Calculated properties

According to r2SCAN ΔSCF on r2SCAN+rVV10 geometries, a surface W atom (bonded to 10 W, and to O of the adsorbate; 0.1 Å above the adsorbate-free surface's top heavy atom) beside intact adsorbed AlMe2(OiPr) on W(110) (clean surface) (adsorbate coverage of 0.88 per nm²) (remark: its lab check passed, but had no case like this; at best metastable, as a reacted form is lower) has a core-level W 4f7/2 binding energy (from the Fermi level, calibrated to one measured line) of 31.50 eV, a core-level W 4f7/2 binding-energy shift (relative to the substrate's own line) of 0.11 eV, an initial-state part of the W 4f7/2 shift (relative to the substrate's own line) of 0.24 eV and a final-state (screening) part of the W 4f7/2 shift (relative to the substrate's own line) of -0.13 eV.